Simulation summary

compound	symmetry	method	bulk modulus [GPa]
HfMoSi	P3m1	PET-OMAD-S (machine-learned potential)	147
Zr₆HfGeO₁₆	C2	MACE-MPA-0 (machine-learned potential)	176
CsGeI₂Br	P4/mmm	PET-MAD-S 1.6 (machine-learned potential)	21
TiNbN₂	Fd-3m	MACE-MPA-0 (machine-learned potential)	288